Calculated properties

When a film of ScNi on N-terminated diamond (111) is calculated with r2SCAN with HSE06 band edges (remark: this method failed its lab check), the n-type Schottky barrier height is 3.95 eV and the p-type Schottky barrier height is 1.35 eV.
When NiZn on BAs(001) is calculated with r2SCAN with HSE06 band edges (remark: this method failed its lab check), the n-type Schottky barrier height is 1.38 eV and the p-type Schottky barrier height is 0.38 eV.
When a-Ba0.6Ta0.4O1.6/MoSe2 monolayer is calculated with r2SCAN with hybrid band edges (remark: a learned potential made the glass; this method failed its lab check), the ΔE_c (insulator relative to the semiconductor) is 3.203 eV and the ΔE_v (semiconductor relative to the insulator) is 0.907 eV.
We ran r2SCAN with hybrid band edges on a-Ta0.8Hf0.2O2.4/4H-SiC (remark: a learned potential made the glass; this method failed a lab check: barrier for electrons) and found that its ΔE_c (insulator relative to the semiconductor) is 0.452 eV.